Calculated properties

monoclinic Ga₂O₃, vacant oxygen site next to zinc at the gallium position (Va_O–Zn_Ga), in its lowest form at each charge
functional: DD-r2SCAN
remark: its two charges lie on unlike sites or axes; not checked against measurements
transition level (+1/-1) above Ev: 3.86 eV
pressure coefficient of the (+1/-1) transition level relative to the valence band maximum: -14 meV/GPa
pressure coefficient of the (+1/-1) transition level relative to the conduction band, as depth below the CBM: 58 meV/GPa

Ti₃SiC₂ (space group No. 194), tantalum diffusion via vacancies, starting from Ta on Si's site and a vacancy of Si, whose lowest pair has Ta moved to Ti's site
functional: RPBE on r2SCAN geometries
remark: not checked against measurements; the host rearranges differently round the pair and the lone vacancy
solute–vacancy binding energy (positive = attractive): 0.08 eV

Cl dopant at the O site of amorphous Ga-Zn-O with cation ratio Ga:Zn = 1:2, at an O site originally bonded to Ga at 1.85 Å, Zn at 2.01 Å, Zn at 2.01 Å, Zn at 2.10 Å
functional: DD-PBE0
remark: a learned potential made the glass; not checked against measurements; one site in one model; one of its charges may have a lower form; may include the glass's own relaxation; the ion has left its site, so it's more like an interstitial near a neutral vacancy; includes a lasting rearrangement of the glass
transition level (+1/-1) below Ec: 0.41 eV

HfI₄ + SiH(CH₃)₃ → HfHI₃ + SiI(CH₃)₃ (gas-phase ligand exchange)
functional: ωB97M-V//ωB97X-D3(BJ)
remark: not checked against measurements
Δ‡H at 298 K (singlet PES, referenced to separated reactants): 90.2 kJ mol⁻¹

amorphous In-Ga-Zn-O (In:Ga:Zn = 1:3:6), Ga atom (with a share of the trapped electrons; neighbours O at 1.90, 1.92 and 1.96 Å; nearest metal Zn at 2.43 Å; 3.41 Å from the defect) at interstitial H (charge -1; as a hydroxyl; nearest metals Ga at 2.5 Å, Zn at 2.5 Å, In at 3.0 Å, In at 3.0 Å and Ga at 3.0 Å)
functional: r²SCAN
remark: a learned potential made the glass; it may ionize in a larger cell; metals trap two of the electrons, and in HSE06 such forms are almost never as stable as charge +1
gain ΔNs in sphere-integrated s-state occupation, referenced to the same atom in the defect-free system: 0.16

otherwise adsorbate-free Si(001)(2×1), band of the antisymmetric Ge-Si stretch of SiH bonded to two Ge and Si (mixed with the motion of the slab's own bonds; one mode per cell) at the reacting site after the step SiH2* → SiH* + H* (bridging neighbouring atoms of two dimers in one row (Ge and Ge)), 2.4 nm² cell
functional: PBEsol
remark: the product may have lower forms
average length of the bonds undergoing the stretching vibration: 2.404 Å

orthorhombic-phase Hf₀.₅Zr₀.₅O₂ with TiN(111) top and bottom electrodes and 5.6 O atoms added per nm², added F atom (bonded to 6 Ti at 2.19 to 2.45 Å; 1.0 Å into the electrode from the electrode's outer plane that the polarization points towards) at F on N's site (1.0 Å into the electrode from the electrode's outer plane that the polarization points towards) in a stack
functional: LAK ΔSCF on r2SCAN geometries
remark: atoms' shifts narrowly missed their lab check; one small model of the interface; the oxide has a head-to-head domain wall
F 1s BE (vs. EF, calibrated to one measured line): 687.34 eV

H₃O⁺-promoted hydrolysis of the Si–N bond of the Si3N4 model cluster Si(NHSiH₃)(NH₂)₂-NH₂ in water, 3 further explicit waters, etchant at 1 mol/L, associative path
functional: ωB97M-V/SMD//B3LYP-D4
remark: this method missed its lab check; ωB97M-V's Si-N barriers are far below those from measured etch rates
gas-phase electronic term ΔE‡_gas of the Gibbs energy of activation at 25 °C: -31.9 kJ mol⁻¹
solvation part of ΔG_act (continuum model, T = 25 °C): 63.1 kJ mol⁻¹
finite-temperature enthalpy correction to the Gibbs free energy barrier (without ZPVE) at 25 °C: -6.3 kJ mol⁻¹
contribution of the entropy of activation to ΔG‡ at 25 °C (−TΔS‡): 15.1 kJ mol⁻¹

δ-ZnCl2(100), reaction Zn(OH)2* → Zn vacancy + Zn(OH)2(g) at a top Zn atom (originally bonded to 4 Cl), 1.82 nm² cell
functional: rev-vdW-DF2//r2SCAN+rVV10
remark: not checked against measurements; a state may be metastable
desorption energy (E_des) of the etch product: 3.15 eV

ordered Hf₀.₅Zr₀.₅O₂ (space group No. 7), strontium at the hafnium position next to nitrogen at the oxygen position (Sr_Hf–N_O), polar orthorhombic phase, Hf and Zr in alternate (001) planes, charge +2, spin 1/2, on the O site with 2 Hf and 1 Zr at a mean 2.11 Å, about C1 symmetry, nucleus: Zr with 6 O at 1.99 to 2.48 Å and 1 N at 2.23 Å, 2.23 Å from the atom with the most spin
functional: r2SCAN on HSE06 geometries
remark: the isotropic part lacks core polarization; in a test radical the isotropic part was over 25% off the all-electron value
Zr-91 spin-dipolar hyperfine constant A_dip (A∥ = A_iso + 2A_dip): -5.91 MHz

amorphous In-Ga-Zn oxide (In:Ga:Zn = 3:2:1), O atom (bonded to 2 In and 2 Ga; to 1 In and 2 Ga without the defect; 2.43 Å from the defect) at an O vacancy holding one H (charge -1; as H on metal; the missing O was bonded to 1 In, 1 Ga and 2 Zn; nearest metals Ga at 1.8 Å, Zn at 1.8 Å, In at 2.4 Å, Zn at 2.4 Å and Ga at 2.6 Å)
functional: r²SCAN
remark: such values missed their lab check; a learned potential made the glass; it may ionize in a larger cell; metals trap two of the electrons, and in HSE06 such forms are almost never as stable as charge +1
¹⁷O quadrupolar coupling constant C_Q: -4.13 MHz
electric field gradient asymmetry parameter: 0.53

reaction Rh(EtCp)(cod)* → Rh(cyclo[CH2CH2CHCHCH2CHCHCH])(EtCp)* + H* on Rh(111) precovered with 5.7 CO per nm², 1.57 nm² cell, cod: 1,5-cyclooctadiene
functional: r2SCAN+rVV10//rev-vdW-DF2
remark: the same calculation in rev-vdW-DF2 missed its lab check on clean surfaces' barriers; the barrier may be too high, as the path starts above the reactants' lowest state; any barrier to entering the layer is left out; the slab's lower magnetic state isn't used
ETS relative to the gas-phase reactant: -2.13 eV

hydroxylated monoclinic HfO2(-111), with 2.3 terminal OH, 2.3 bridging OH and 2.3 H2O per nm², C atom (in C4F5; bonded to C and F, and to O of the surface) of reacted hexafluorobutadiene (split into F (on Hf) and C4F5 (on O)), coverage 0.76 per nm²
functional: r2SCAN+rVV10
remark: other products may be lower
d_C-C: 1.35 Å
C-F bond distance: 1.37 Å
distance from adsorbate C to the bonded surface O atom: 1.27 Å
z coordinate relative to the highest non-hydrogen atom of the slab without adsorbate: 1.1 Å

4H-SiC, vanadium at the silicon position next to chlorine at the carbon position, 4H polytype, charge +2, spin 1, on the quasi-cubic site of C and the quasi-cubic site of Si, about C3v symmetry, nucleus: Cl with 3 Si at 2.29 Å and 1 V at 2.35 Å, part of the defect, 2.35 Å from the atom with the most spin
functional: DD-PBE0 on HSE06 geometries
remark: the isotropic part lacks core polarization
³⁵Cl isotropic hyperfine coupling constant: -7.27 MHz
anisotropic ³⁵Cl hyperfine parameter b (A∥ = a + 2b): -0.57 MHz

α-phase Al₂O₃(0001) surface after hydroxylation, with an areal density of bridging OH of 15.3 nm⁻², reaction O-AlMeCl* + O3 → O-AlCl(OOOMe)* (oxidant's insertion; following O-H* + AlMe2Cl → O-AlMeCl* + CH4; the grafted Al is bonded to one O and two OH of the surface), 1.37 nm² cell
functional: rev-vdW-DF2//r2SCAN+rVV10
remark: not checked against measurements; a barrierless path may exist; a higher saddle may lie on the way; one determinant describes ozone poorly; the saddle covers only a later part of the step; the saddle covers only part of the step
barrier for the reverse reaction: 2.06 eV

reaction Sc(N(CH3)2)3(g) + SiH3Cl(g) → ScSi(s) + 3 CH3NCH2(g) + 5/2 H2(g) + HCl(g)
functional: CCSD(T) with measured sublimation enthalpies and rev-vdW-DF2's formation energy of the solid
ΔH_rxn(298 K): 2.94 eV